r2SCAN+rVV10//rev-vdW-DF2 predicts that HBr* → Br* + H* on N-precovered Mo(110) (8.0 N/nm²) (A = 1.12 nm²) (remark: the same calculation in rev-vdW-DF2 missed its lab check on clean surfaces' barriers; the layer rearranges into a higher form than its reference, and a lower one may exist; the barrier may be far too high, as the top wasn't joined to the reactant; any barrier to entering the layer is left out; no saddle, as the path falls straight to the products) has an energy of the proposed path's top relative to the gas-phase reactant of 0.11 eV.
r2SCAN + T-matrix and Boltzmann transport gives an yttrium atom occupying an aluminum lattice site (Y_Al) in wurtzite aluminum nitride (charge state 0, orientational average) (remark: this method missed its lab check) a lattice thermal conductivity at 300 K (1e17 defects/cm³) of 342 W/(m K), a lattice thermal conductivity at 300 K (1e18 defects/cm³) of 327 W/(m K), a lattice thermal conductivity at 300 K (1e19 defects/cm³) of 261 W/(m K), a lattice thermal conductivity at 300 K (1e20 defects/cm³) of 134 W/(m K) and a lattice thermal conductivity at 300 K (1e21 defects/cm³) of 42.0 W/(m K).
RPBE//rev-vdW-DF2 predicts that the dissociation of adsorbed Al(N(CH₃)₂)(C₂H₅)₂ into adsorbed Al(C₂H₅)₂ and adsorbed N(CH₃)₂ on Al/Sc-terminated Al₃Sc(111) has an activation barrier from the adsorbed reactant of 0.63 eV and an energy of the transition state relative to the gas-phase reactant of 0.33 eV.
GGA-PBEsol gives tetragonal (P42/nmc) HfO2 with La on 6.25% of the cation sites and compensating vacancies on 1.56% of the O sites (clamped to the polar phase's (111) plane at -3% biaxial strain, in its own lowest orientation, one quasi-random Hf30La2O63 cell) (remark: not checked against measurements; the tetragonal cell is distorted, and is tetragonal only on average) a shortest edge of the pseudocubic cell of 5.076 Å, a middle edge of the pseudocubic cell of 5.101 Å and a longest edge of the pseudocubic cell of 5.140 Å.
ωB97M-V/C-PCM//B3LYP-D4 gives the aqueous cleavage of the Si-Si bond of SiH2(SiH3)-SiH3 (a cluster model of silicon) by OH⁻ (3 further explicit waters, etchant at 1 mol/L, associative path) (remark: this method missed its lab check) a Gibbs energy of the reactant complex relative to the separated reactants (25 °C) of 38.8 kJ/mol, a Gibbs energy of the first transition state relative to the separated reactants (Si-O forms, 25 °C) of 40.8 kJ/mol, a Gibbs energy of the first intermediate relative to the separated reactants (adduct, 25 °C) of 28.8 kJ/mol, a Gibbs energy of the second transition state relative to the separated reactants (Si-Si breaks, 25 °C) of 46.0 kJ/mol, a Gibbs energy of the second intermediate relative to the separated reactants (with the bond broken and a new group on the center, 25 °C) of 30.8 kJ/mol and a Gibbs energy of the product complex relative to the separated reactants (25 °C) of -63.2 kJ/mol.
transition-state theory on PBE0-D3(BJ) predicts that the gas-phase reaction Hf(MeCp)2Me(OMe) + HF → Hf(MeCp)2MeF + MeOH (remark: not checked against measurements; the reactants first form a complex; the barrier from the reactants' complex may be much higher) has a log10 of the rate per molecule in s⁻¹ under 100 Pa of the co-reactant (200 °C) of 4.0, a log10 of the rate per molecule in s⁻¹ under 100 Pa of the co-reactant (300 °C) of 3.6 and a log10 of the rate per molecule in s⁻¹ under 100 Pa of the co-reactant (400 °C) of 3.4.
RPBE on rescaled rev-vdW-DF2 geometries gives W in place of one Rh atom 0.7 Å below the stepped Rh(211) surface (remark: the same calculation in rev-vdW-DF2 missed its lab check on pure metals) a substitution energy (W taken from solid W, Rh returned to solid Rh) of -0.68 eV and a segregation energy (from the like site 4.5 Å deep, negative if this site is favored) of 0.21 eV.
transition-state theory on optB88-vdW//r2SCAN+rVV10 predicts that the reaction Mo(cht)(CO)3 → Mo(cht)(CO)2* + CO (Mo(cht)(CO)3 = tricarbonyl(cycloheptatriene)molybdenum) on amorphous Ta₂O₅ with 4.7 OH/nm² (in-plane cell area 1.27 nm², pressure of the gas 10 Pa) (remark: r2SCAN+rVV10 missed its lab check on sticking probabilities; one patch of a glass that a learned potential made; other bonds change too; the slab has a lower form) has a Arrhenius activation energy of the reaction from the adsorbed state (250 °C) of 1.59 eV, a log10 of the rate constant of the reaction from the adsorbed state in s⁻¹ (250 °C) of -3.2, a log10 of the reverse rate constant in s⁻¹ (250 °C) of 5.8 and a log10 of the reaction probability per collision (250 °C) of -8.2.
HSE gives a sulfur atom occupying an oxygen lattice site (S_O) in ZrO₂ (zirconia) (Pca2₁) (Wyckoff 4a site, coordinated by 3 Zr and 1 O, mean neighbour distance 2.23 Å) (remark: this charge state isn't settled) a distance from the S atom to its nearest neighbour, O (charge +4) of 1.57 Å, a displacement of the S atom from the lattice site (charge +4) of 1.22 Å, a distance from the S atom to its nearest neighbour, O (charge +2) of 1.67 Å, a displacement of the S atom from the lattice site (charge +2) of 0.26 Å, a distance from the S atom to its nearest neighbour, Zr (charge 0) of 2.36 Å and a displacement of the S atom from the lattice site (charge 0) of 0.45 Å.
PBEsol ΔSCF on r2SCAN+rVV10 geometries gives an N atom (bonded to N) of intact adsorbed N2O on monoclinic HfO₂(1̄11) hydroxylated to 2.3 bridged and 2.3 terminal OH groups/nm² (areal coverage of 0.76 per square nanometer) (remark: its lab check passed, but had no case like this; less sure, as electrons probably drifted into a level that the hole pulls down) a core-level N 1s binding energy (from the vacuum level of the adsorbate-free surface, calibrated to one measured line) of 407.07 eV.
r2SCAN+rVV10 gives a Ge atom (bonded to 3 Cu of the surface) of reacted GeCl2 (split into Ge (on Cu) and 2 × Cl (on Cu)) on clean Cu(111) surface (areal coverage of 1.14 per square nanometer) (remark: other products may be lower) a shortest bond length Ge-Cu (to the surface) of 2.35 Å, a longest bond length Ge-Cu (to the surface) of 2.36 Å and a height above the adsorbate-free surface's top heavy atom of 1.8 Å.
HSE06 on r2SCAN geometries gives an O atom (neighbours Ga at 1.83 Å (which has 4 O), Ga at 1.89 Å (3 O), Ga at 1.94 Å (5 O); 2.97 Å from the defect) at an O vacancy (charge +1; the missing O was bonded to 3 Ga; nearest metals Ga at 1.8 Å, Ga at 1.9 Å, Ga at 2.5 Å, Zn at 3.1 Å and Ga at 3.4 Å) in amorphous oxide of Ga and Zn in the atomic ratio 5:1 (remark: not checked against measurements; a learned potential made the glass; this form is never the stable one in HSE06) an isotropic ¹⁷O hyperfine coupling of -68.2 MHz, a principal ¹⁷O hyperfine value (smallest in size) of -58.0 MHz, a principal ¹⁷O hyperfine value (middle in size) of -58.8 MHz and a principal ¹⁷O hyperfine value (largest in size) of -87.9 MHz.